Formula & Symmetry & System & Functional & Remark & Result \\
\hline
4H-SiC & No. 186 & Os_{Si} defect, 4H polytype, charge -1, spin 1/2, on the hexagonal site of Si, about Cs symmetry, nucleus: Si with 4 C at 1.85 to 1.90 Å, 3.09 Å from the atom with the most spin, mean of 2 alike & r2SCAN on HSE06 geometries & - & net spin on the atom (in its Voronoi cell) 0.043 electrons \\
H-terminated Si₀.₅Ge₀.₅(100)-(2×1) (one H per dimer atom) & - & band of the rock of CH3 bonded to N (mixed with the rock of CH3 bonded to C; the lower in wavenumber of 2 such; 6 modes per cell) at the reacting site after the step Si-H* + Hf(NEtMe)4 → Si-Hf(NEtMe)3* + HNEtMe, cell covering 1.2 square nanometres & r2SCAN+rVV10 & one random arrangement of the alloy; the product may have lower forms & share of the named motion in the band 54 % \\
amorphous InGaZnO4 & - & In atom (neighbours O at 2.08, 2.10, 2.23, 2.26 and 2.28 Å; nearest metal Zn at 3.03 Å; 6.22 Å from the defect) at an O vacancy holding one H (charge 0; as H on metal; the missing O was bonded to 1 Ga and 2 Zn; nearest metals Ga at 1.9 Å, Zn at 1.9 Å, Zn at 2.2 Å, Zn at 3.4 Å and Ga at 3.8 Å) & r²SCAN & a learned potential made the glass; it may ionize in a larger cell; this form is never the stable one in HSE06 & net s spin on the atom (in its PAW sphere) 0.003 electrons; net p spin on the atom (in its PAW sphere) 0.000 electrons; net d spin on the atom (in its PAW sphere) 0.000 electrons \\
alpha-Al₂O₃ & - & C_{O}–Ga_{Al} complex, charge +3, C1 symmetry, local vibrational mode: the highest of 2 & r²SCAN & its lab check passed, but had no case like this & isotope shift of the harmonic wavenumber (¹³C in place of ¹²C at the defect's C) -26.7 cm-1; isotope shift of the harmonic wavenumber (¹⁸O in place of ¹⁶O at an O 1.41 Å from the defect's C) -13.4 cm-1 \\
HCHO* → CH₂* + O* on Mo(110) precovered with 2.9 (CH₃)₃CN/nm² & - & 1.75 nm² of surface per periodic cell & harmonic transition-state theory on optB88-vdW//rev-vdW-DF2 & the same calculation in rev-vdW-DF2 missed its lab check on clean surfaces' barriers; any barrier to entering the layer is left out & log10 of the reaction probability per collision from the gas (300 °C, if the layer doesn't block it) 0.0 \\
amorphous In-Ga-Zn-O (In:Ga:Zn = 10:1:1) & - & In atom (bonded to 5 O at 2.04 to 2.15 Å), undefected host, quenched structure no. 5 & LAK on r2SCAN geometries & such values missed their lab check, which had only other elements; a learned potential made the glass & quadrupole coupling C_Q of ¹¹⁵In 164 MHz \\
adsorbed H₂O on Ru(0001) with preadsorbed C₂H₅ at 5.9 per nm² & - & 1.02 nm² of surface per periodic cell & RPBE//rev-vdW-DF2 & the same calculation in rev-vdW-DF2 missed its lab check on clean surfaces & adsorption energy (negative if bound) 0.01 eV \\
wurtzite GaN & P63mc & Ca on Ga's site next to Mn on Ga's site, charge 0, spin 3/2, about Cs symmetry & DD-PBE0 on HSE06 geometries & - & net spin on all the Ca atoms 0.00 electrons; net spin on all the Ga atoms 0.10 electrons; net spin on all the Mn atoms 2.92 electrons; net spin on all the N atoms -0.03 electrons \\
amorphous In-Ga oxide (In:Ga = 1:2) & - & H atom (neighbours In at 1.81 Å (which has 5 O), Ga at 1.89 Å (4 O); nearest O at 2.46 and 2.49 Å) at interstitial H (charge -1; as H on metal; nearest metals In at 1.8 Å, Ga at 1.9 Å, Ga at 2.6 Å, In at 2.7 Å and Ga at 3.2 Å) & r²SCAN & such values missed their lab check, which had only other elements; a learned potential made the glass; usually not the lowest form at this charge & quadrupole coupling C_Q of ²H 0.051 MHz; field-gradient asymmetry η 0.48 \\
wurtzite BeO & No. 186 & K_{Be} defect & r²SCAN & - & distance from the K atom to its nearest neighbour, O (charge 0) 2.07 Å; displacement of the K atom from the lattice site (charge 0) 0.19 Å \\
am-Ga₂O₃ & - & O atom (bonded to 3 Ga; 3.16 Å from the defect) at interstitial H (charge -1; as H on metal; nearest metals Ga at 1.6 Å, Ga at 1.8 Å, Ga at 2.8 Å, Ga at 2.8 Å and Ga at 3.0 Å) & r²SCAN & such values missed their lab check; a learned potential made the glass; usually not the lowest form at this charge; includes a lasting rearrangement of the glass & quadrupole coupling C_Q of ¹⁷O 6.00 MHz; field-gradient asymmetry η 0.34 \\
amorphous GaZnO_x (Ga/Zn = 1/1) & - & O atom (bonded to 1 Ga and 2 Zn; 2.95 Å from the defect) at an O vacancy holding two H (charge 0; as two H on metals; the missing O was bonded to 2 Ga and 1 Zn; nearest metals Ga at 1.7 Å, Ga at 2.9 Å, Ga at 3.1 Å, Zn at 3.6 Å and Ga at 3.7 Å) & HSE06 on r2SCAN geometries & such values missed their lab check; a learned potential made the glass; includes a lasting rearrangement of the glass & quadrupole coupling C_Q of ¹⁷O 5.36 MHz \\
single H-MoTe₂ sheet on a polar single sheet of Ga₂Te₃ in the α-In₂Se₃ structure type & - & 2×2 on √3×√3 cells, rotated by 30°, the polar layer strained to fit, as the polar layer's dipole switches from away from H-MoTe2 to toward it & optB86b-vdW & not checked against measurements; rough, as the gap is nearly or fully closed & change in the electrostatic potential step (vacuum above minus below) 1.317 V; change in the valence band offset (H-MoTe2's edge minus the polar layer's) -0.575 eV; change in the conduction band offset (H-MoTe2's edge minus the polar layer's) -0.604 eV; change in the mean electrostatic potential at H-MoTe2's atoms relative to the polar layer's 0.571 V \\
Pmc21 MgZnO₂ doped with 2.6×10^21 cm^-3 Sb on Mg sites (12.5% substitution) & - & ordered alloy, charge-neutral dopants repeated periodically, cell at the pristine-host r2SCAN lattice, dopant site symmetry m (Cs), spin-orbit omitted & HSE06 on r2SCAN geometries & not checked against measurements; the host is distorted throughout the cell; another form is close in energy, and other methods may prefer it; the conduction band edge is ill-defined & shift on doping of the lowest level into which the conduction band edge splits (minority spin) -3.086 eV; spectral weight of the lowest level into which the conduction band edge splits (minority spin) 24 %; shift on doping of the second-lowest level into which the conduction band edge splits (minority spin) 0.744 eV; spectral weight of the second-lowest level into which the conduction band edge splits (minority spin) 70 % \\
the aqueous cleavage of the Si-Si bond of SiH(OH)2-SiH3 (a cluster model of silicon) by water (helped by NH3) & - & 3 further explicit waters, etchant at 1 mol/L, associative path & PBE0-D3(BJ)/SMD//B3LYP-D4 & this method missed its lab check & Gibbs energy of the reactant complex relative to the separated reactants (25 °C) 4.2 kJ/mol; Gibbs energy of the first intermediate relative to the separated reactants (adduct, 25 °C) 49.7 kJ/mol; Gibbs energy of the second intermediate relative to the separated reactants (adduct, 25 °C) 39.5 kJ/mol; Gibbs energy of the third transition state relative to the separated reactants (Si-Si breaks, 25 °C) 47.6 kJ/mol; Gibbs energy of the third intermediate relative to the separated reactants (with the bond broken and a new group on the center, 25 °C) 14.3 kJ/mol; Gibbs energy of the fourth transition state relative to the separated reactants (H transfer, 25 °C) 15.3 kJ/mol \\
reaction Ni(EtCp)2* → Ni(EtCp)* + (EtCp)* on Al/Ni-terminated NiAl(110) precovered with 4.9 C2H5 per nm² & - & 1.64 nm² of surface per periodic cell & r2SCAN+rVV10//rev-vdW-DF2 & the same calculation in rev-vdW-DF2 missed its lab check on clean surfaces' barriers; only an estimate, as no saddle converged; the clean surface's value is doubtful & energy of the transition state less that on the clean surface, both relative to the gas 1.12 eV \\